Simulation summary

| Formula | Symmetry | System | Method | Remark | Result |
|---|---|---|---|---|---|
| VCrRuGa | F-43m | (110) surface, 8.4 Å film | PBEsol | doubtful | net spin moment 0.54 μ_B/atom |
| LaCrFeP2 | I-4m2 | W substituting for Cr, 1 in 5 | PBEsol | - | lattice parameter along the a axis 3.782 Å; c-axis lattice parameter 11.39 Å; ⟨d⟩ from the doped site to its 4 NNs 2.343 Å; relative change in volume per atom 1.590 % |
| Hf2Ti3Rh | R-3m | neutral Hf vacancy, 24-atom cell, from the pure elements | r2SCAN+SOC | doubtful: it includes the strain energy of another functional's geometry | defect formation energy 3.89 eV |
| cubic zinc(II) sulfide | - | Ge dopant on a Zn site, 1 in 16 | HSE06 | doubtful: it includes the strain energy of another functional's geometry | substitutional energy 2.70 eV |
| NiCu2Sn4 | C2/m | - | PET-OMat-S (machine-learned potential) | without LO-TO splitting | highest optical phonon frequency at Γ 219 cm^-1 |
| calcium indium oxide (Ca4In2O) | I4_1/amd, #141 | (001) slab, 6.8 Å film | LDA | doubtful | electronic DOS in a window of about ±0.2 eV centered on the Fermi energy 0.865 states/eV per atom |
| In6P2As3Sb | P-4m2, #115 | - | TPSSh | - | computed largest energy gap near the Fermi level 0.279 eV; computed highest occupied to lowest unoccupied eigenvalue gap 0.279 eV |
| Hf2MnIr intermetallic | P4/mmm, #123 | - | BEEF-vdW | doubtful | electronic DOS in a window of about ±0.2 eV centered on the Fermi energy 0.238 states/eV per atom; Fermi-surface average of vF 2.859 10⁵ m/s |
| holmium cobalt silicide (HoCo2Si2) | I4/mmm, #139 | (100) slab, 3.8 Å film | r2SCAN | doubtful | work function 4.22 eV |
| platinum tin antimonide (Pt2SnSb3) | Pm, #6 | Pb dopant on a Sb site (site 3 of 3), 16.7% Pb | optB88-vdW | - | electronic DOS in a window of about ±0.4 eV centered on the Fermi energy 0.317 states/eV per atom |
| enargite-type copper thiophosphate | - | Cr dopant on a Cu site (site 1 of 2), 16.7% Cr | PBEsol | - | computed highest occupied to lowest unoccupied eigenvalue gap 0.020 eV |
| SrMgZn | P4/nmm | (001) surface, 8.0 Å film | r2SCAN+rVV10+SOC | - | γ_surf 0.48 J m-2 |
| Mg14MnGa | P-6m2 | neutral Mn-on-Mg antisite (next to 12 Mg), 48-atom cell | r2SCAN | - | mean outward displacement of first-shell atoms from the defect site -0.057 Å; maximum host-atom displacement Δr_max 0.064 Å |
| barium gold aluminum germanide (BaAuAl2Ge) | I4mm, #107 | Sb dopant on a Ge site, 1 in 5 | optB88-vdW | doubtful: it includes the strain energy of another functional's geometry | substitutional energy -0.07 eV |
| (11-20) calcium zinc oxysulfide surface | P6_3mc, #186 | 3.7 Å film | r2SCAN+D3(BJ)-ATM | - | IP 5.72 eV |
| chalcopyrite-ordered In0.5Ga0.5As | - | - | r2SCAN | - | ΔHf -0.42 eV per atom |
| calcium magnesium sulfide (Ca2MgS3) | Immm, #71 | (010) slab, 13.8 Å film | HISS | - | electron affinity χ 1.59 eV |
| Sc2S3 | Fddd | Br substituting for S (site 2 of 2), 1 in 24 | r2SCAN | - | substitutional energy 0.42 eV |
| titanium cobalt silicide (TiCoSi) | P-62m, #189 | - | PBEsol | - | lattice parameter along the a axis 5.956 Å; c-axis lattice parameter 3.681 Å |
| MgLaSc2Pd4 intermetallic | R-3m, #166 | - | PET-OMAD-S (machine-learned potential) | - | lowest zone-center optical phonon frequency (negative if imaginary) 62.07 cm^-1 |
| Na16SbSe15 | P3m1 | - | r2SCAN | - | highest spin magnetic moment among all atomic sites 0.280 Bohr magnetons |
| (11-20) Ga3B2P3Sb2 surface | R3m, #160 | 3.8 Å film | r2SCAN | - | average nearest-neighbor distance ⟨dNN⟩ 2.146 Å; film thickness (nucleus to nucleus) 3.267 Å; shortest interatomic contact 1.856 Å |
| Mg4MnPd5 intermetallic | P4/mmm, #123 | (110) slab, 8.5 Å film | r2SCAN+rVV10 | not the ground state | net spin moment 0.47 μ_B/atom |
| (110) Ti4CO surface | I4_1md, #109 | 4.9 Å film | LDA | - | electronic DOS in a window of about ±0.2 eV centered on the Fermi energy 1.379 states/eV per atom |